Simulation summary

At the ωB97M-V//r2SCAN+rVV10 level, the reaction HfI4 → HfI3* + I* on hydroxylated ZrO2(-111) in the monoclinic phase, with 4.5 bridging OH/nm² (A = 1.33 nm² per cell) (remark: r2SCAN+rVV10 missed its lab check on barriers) shows an energy of the transition state with respect to the separated reactants of -3.15 eV.

At the LAK ΔSCF on r2SCAN geometries level, a Ga atom (with a share of the trapped electrons; neighbours O at 1.89, 1.91 and 1.96 Å; nearest metal Zn at 2.38 Å; 5.68 Å from the defect) at interstitial H (charge -1; as a hydroxyl; nearest metals Zn at 2.4 Å, Ga at 2.5 Å, Zn at 2.5 Å, Zn at 2.5 Å and Ga at 3.0 Å) in amorphous oxide of Ga and Zn in the atomic ratio 1:2 (remark: not checked against measurements; a learned potential made the glass; metals trap two of the electrons, and in HSE06 such forms are almost never as stable as charge +1; without the cell's charged background, about 0.2 eV higher per unit of positive charge) shows a ΔBE(Ga 2p) relative to the Ga mean in the defect-free film of -1.04 eV.

At the r2SCAN-D4//ωB97X-D3(BJ) level, the gas-phase dissociative electron attachment e⁻ + Hf(OtBu)4 → Hf(OtBu)3⁻ + OtBu (remark: not checked against measurements) shows a thermodynamic threshold energy at 0 K of 4.74 eV.

At the HSE06 level, an Al atom (bonded to 2 O at 1.76 to 1.86 Å and 2 As at 2.41 to 2.47 Å; 0.3 Å into the amorphous Al2O3 from the interface) in a stack of Al2O3/As-terminated GaAs(001) (remark: one small model of the interface) shows a net charge on Al from ground-state IAO population analysis of 0.83 e.

At the r2SCAN+rVV10 level, a substrate-free HfO2 film with a thickness of 6 cation layers, cut parallel to the (001) plane of the polar Pca21 crystal (c-axis polarization, per 26 Å² cell: 1 extra F⁻ on the positive side, 1 F in place of O on the negative side) (remark: not checked against measurements; the k-mesh can miss a band edge) shows an electron affinity of the P+ face measured from the bulk EC of 1.78 eV and a bulk-referenced electron affinity (negative polarization face) of 2.75 eV.

According to r2SCAN with semicore states, a Ga atom (bonded to 5 O at 1.85 to 2.13 Å) in InGaZnO4 in a low-density amorphous state at 5.24 g/cm³ (quenched, defect-free, sample ID 4) (remark: such values missed their lab check; a learned potential made the glass) has a ⁷¹Ga quadrupolar coupling constant C_Q of 22.4 MHz.

At the LAK on r2SCAN geometries level, a Zn atom (neighbours O at 2.03, 2.04, 2.11, 2.20 and 2.35 Å; H at 1.77 Å; nearest metal Zn at 2.84 Å; 1.77 Å from the defect) at an O vacancy holding one H (charge 0; as H on metal; the missing O was bonded to 1 In, 2 Ga and 1 Zn; nearest metals In at 1.8 Å, Ga at 2.0 Å, Zn at 2.2 Å, Ga at 2.5 Å and Ga at 3.5 Å) in In-Ga-Zn oxide (amorphous, 3:2:1 metal atomic ratio) (remark: not checked against measurements; a learned potential made the glass; it may ionize in a larger cell; the isotropic part lacks core polarization; this form is never the stable one in HSE06) shows a ⁶⁷Zn isotropic hyperfine parameter A_iso of 78.7 MHz, a ⁶⁷Zn hyperfine tensor eigenvalue closest to zero of 72.0 MHz, an intermediate-magnitude ⁶⁷Zn A-tensor principal component of 73.5 MHz and a ⁶⁷Zn hyperfine principal value (largest in magnitude) of 90.8 MHz.

According to ωB97M-V/SMD//B3LYP-D4, the Sn–O bond-breaking reaction of HBr with the Sn(CH3)(OH)2-OSn(OH)2CH3 cluster (Sn-oxo photoresist model) in water (microsolvated by 3 additional H2O, c(preassociated etchant) = 1 mol/L, entering ligand first adds to the metal center) (remark: this method missed its lab check; no saddle was found, so a constrained structure stands in for it; includes the metal's uptake of water; the metal may hold too few waters; forms with a further bridge, which can be much lower, were left out) has a ΔG_TS2 relative to the free reactants (Sn-O breaking, T = 25 °C) of -19.1 kJ/mol.

At the r2SCAN+rVV10 level, polar orthorhombic (Pca21) Hf0.5Zr0.5O2 with Y on 3.12% of the cation sites, Ga on 3.12% of the cation sites and compensating vacancies on 1.56% of the O sites (stress-free, one quasi-random Hf15Zr15YGaO63 cell, single domain, axis 1 the long one and 3 along the polarization as counted from fluorite) (remark: not checked against measurements) shows a stiffness coefficient C44 of 80 GPa, a stiffness coefficient C55 of 78 GPa and a stiffness coefficient C66 of 117 GPa.

At the rev-vdW-DF2 level, the surface reaction Al(C2H5)2_ads → Al(C2H5)_ads + C2H5_ads at the Al-terminated (001) surface of θ-CuAl2 (remark: this method puts whole depositions too far uphill) shows a reaction energy for separately adsorbed reactants and products of -0.19 eV.

According to r2SCAN-D4//ωB97X-D3(BJ), the gas-phase dissociative ionization e⁻ + SeMe(NCO) → SeMe⁺ + NCO + 2 e⁻ (remark: not checked against measurements) has a thermodynamic threshold energy at 0 K of 11.33 eV.

According to ωB97X-D3(BJ), gaseous AlMe(OtBu) (name: (tert-butoxo)(methyl)aluminium) has a ZPVE of 4.403 eV.

According to r2SCAN + T-matrix and Boltzmann transport, a phosphorus interstitial defect (P_{i}) in magnesia (MgO) (charge state +3, free-carrier scattering neglected) (remark: this method missed its lab check on dopants that give free carriers; the defect's scattering is probably a little low) has a phonon thermal conductivity at 300 K and a defect density of 1 × 10¹⁷ cm⁻³ of 53.7 W/m·K, a lattice thermal conductivity at 300 K for a defect concentration of 1 × 10¹⁸ cm⁻³ of 53.2 W/m·K, a κL at 300 K with 1 × 10¹⁹ defects/cm³ of 48.8 W/m·K, a phononic thermal conductivity at 300 K with 1 × 10²⁰ defects per cubic centimeter of 30.4 W/m·K and a phonon thermal conductivity at 300 K and a defect density of 1 × 10²¹ cm⁻³ of 11.8 W/m·K.

According to optB88-vdW//rev-vdW-DF2, MoO2(CH3)Cl* → MoO2Cl* + CH3* on Mo(110) (remark: this method puts whole depositions too far uphill) has a reaction energy for separately adsorbed reactants and products of -0.41 eV.

At the ωB97X-D3(BJ) level, gaseous GaCl3(C2H4) (name: trichloro(ethylene)gallium) shows a center–ligand internuclear distance R(Ga–Cl) of 2.137 Å, a center–ligand internuclear distance R(Ga–C) of 2.566 Å, a smallest C2H4-Ga-Cl angle of 96 degrees, a largest C2H4-Ga-Cl angle of 101 degrees, a minimum Cl-Ga-Cl angle of 117 ° and a ∠(Cl–Ga–Cl)_max of 118 °.

At the rev-vdW-DF2 level, N2O adsorbed on bare Ta(110) (coverage 0.81 per nm², intact) (remark: the same calculation in r2SCAN+rVV10 missed its lab check; at best metastable, as a reacted form is lower in r2SCAN+rVV10) shows an adsorption energy E_ads (negative = exothermic) of -3.48 eV.

At the r2SCAN+rVV10 level, gallium and vanadium co-doped Hf0.5Zr0.5O2, monoclinic P21/c polymorph, 9.38% and 9.38% of cation sites respectively (zero external stress, random alloy modelled by one Hf13Zr13Ga3V3O64 SQS) shows a Z*(Ga), mean of 3.46 e, a Z*(Hf), mean of 5.25 e, a Z*(Zr), mean of 5.34 e, a Z*(V), mean of 5.43 e and a Z*(O), mean of -2.57 e.

At the ωB97X-D3(BJ) level, gaseous C4F10 (name: decafluorobutane) shows a shortest distance between bonded carbon and fluorine atoms of 1.335 Å, a maximum C–F bond length of 1.346 Å and a C–C bond distance of 1.563 Å.

According to harmonic transition-state theory on rev-vdW-DF2, the reaction SiH3F* → SiH2F* + H* on Si-terminated C54-TiSi2(111) (remark: this method missed its lab check on barriers; DFT didn't follow the whole path; the saddle is mainly another motion than the bond's breaking) has a 200 °C forward rate constant, log10(k/s⁻¹) of 10.0, a 300 °C forward rate constant, log10(k/s⁻¹) of 10.5, a 400 °C forward rate constant, log10(k/s⁻¹) of 10.8, a log10 of the site-normalized backward rate constant in s⁻¹ at unit coverages, 300 °C of 8.9 and a log10 of the reactive uptake coefficient per gas-surface collision at T = 300 °C of -1.5.

At the DD-RSH-CAM level, germanium replacing silicon (Ge_{Si}) in alpha-trisilicon tetranitride (P31c) (6c Wyckoff site, 4 N neighbors, mean distance 1.74 Å) shows a transition level ε(0/2−) measured from the VBM of 5.85 eV and a transition level ε(0/2−) measured down from the CBM of 1.40 eV.

At the rev-vdW-DF2 level, AlPt3 (P4/mbm) shows a minimum Al-Pt distance of 2.551 Å and a nearest-neighbour Pt-Pt distance of 2.754 Å.

According to RPBE on r2SCAN+rVV10 geometries, one Sb atom on free-standing monolayer h-BN with a single N vacancy (remark: the same calculation in r2SCAN+rVV10 missed its lab check) has a depth of the deepest binding site below the free-atom energy (positive if bound) of 3.57 eV, an ETS (through-sheet penetration, free atom = 0) of 2.99 eV, a most favourable site energy, adatom on the perfect sheet taken as zero of -3.69 eV and an energy relative to an adatom on the pristine sheet at the transition state for passing through of 2.88 eV.

At the LAK on r2SCAN geometries level, a Zn atom (bonded to 5 O at 1.94 to 2.44 Å) in In-Ga-Zn oxide (amorphous, 1:1:2 metal atomic ratio) (quenched, defect-free, sample ID 5) (remark: such values missed their lab check; a learned potential made the glass) shows a ⁶⁷Zn C_Q of 22.8 MHz.

At the PBEsol level, the Σ27 (115)[1-10] symmetric tilt grain boundary in diamond-cubic C (remark: not checked against measurements; a lower structure may exist) shows a grain boundary energy per unit area of 2.597 J/m^2.

At the r2SCAN level, fcc Cu Σ3(111)[1-10] symmetrical tilt grain boundary with F solute (1 solute atom per 0.66 nm²) (remark: only its sign was checked against measurements) shows a Rice-Wang change in cleavage work per impurity atom (negative when embrittling), impurity at its minimum-energy site on either cleaved surface of -2.43 eV and an areal change in separation energy caused by the solute, for the most favorable site on either fracture surface of -0.59 J/m^2.

At the PBE0-D3(BJ)//ωB97X-D3(BJ) level, the gas-phase DEA reaction RuOCl + e⁻ → RuCl + O⁻ (remark: not checked against measurements; a ground state's spin is unsure) shows a thermodynamic threshold energy at 0 K of 3.22 eV.

According to r2SCAN molecular dynamics, one impact of a neutral 25 eV Ar atom on initially clean buckled-dimer Si(100)-p(2×2) with 13.5 F atoms added per nm² (incident along the normal, aimed at a point 0.1 Å from the highest Si atom, on a line that passes 1.30 Å from F 0.8 Å above the top and 1.50 Å from F 0.6 Å above the top, slab at 0 K) (remark: not checked against measurements; one trajectory, not a mean) has a final translational energy E_f of scattered Ar of 2.20 eV, an E_out/Ein for reflected Ar of 8.8 %, an angle of reflection θr of Ar relative to the normal of 23 °, a lab-frame scattering angle of reflected Ar w.r.t. its incident direction of 157 °, a kinetic energy of the SiF2 ejected from the front of 2.43 eV and an exit angle of the SiF2 ejected from the front (from the normal) of 18 degrees.

At the LAK level, LiYCu2P2 (P-3m1) (r2SCAN structure) shows a Fermi velocity averaged over the Fermi surface of 6.02 ×10⁵ m/s.

According to PBEsol + dilute-defect thermodynamics, a silicon-on-zirconium antisite (Si_{Zr}) in zirconium disilicide (ZrSi2) (Cmcm) (remark: not checked against measurements) has an E_f,eff (low T, stoichiometric composition) of 1.81 eV.

At the LAK on r2SCAN geometries level, an In atom (neighbours O at 2.07, 2.07, 2.15, 2.15 and 2.29 Å; nearest metal In at 3.24 Å; 2.43 Å from the defect) at an O vacancy (charge +2; the missing O was bonded to 3 In; nearest metals In at 2.4 Å, In at 2.6 Å, In at 2.8 Å, In at 3.8 Å and In at 3.9 Å) in In2O3 (amorphous) (remark: such values missed their lab check, which had only other elements; a learned potential made the glass) shows a C_Q (e²qQ/h) of ¹¹⁵In of -280 MHz and a quadrupolar asymmetry parameter ηQ of 0.75.

At the HSE06 level, an O dangling bond (backed by one Si) near the interface of SiO2 on Si(111) (4.2 Å from interface 1 on the amorphous SiO2 side) (remark: one site in one model; one charge is only metastable; the defect moves or rebonds away from this site; this method missed its lab check) shows a (+1/-1) charge transition level above the Si VBM of 1.29 eV, a (+1/-1) charge transition level below the CBM of Si of -0.16 eV, a thermodynamic charge-state transition energy (+1/-1) measured from the valence band top of amorphous SiO2 of 4.84 eV and a CTL (+1/-1) depth below the a-SiO2 CBM of 2.64 eV.

According to r2SCAN, Ga on Y's site in rhombohedral YOF (R-3m) has a Bader charge of the Ga atom in charge state 0 of 1.92 e and a Bader charge of the Ga atom in charge state -2 of 0.81 e.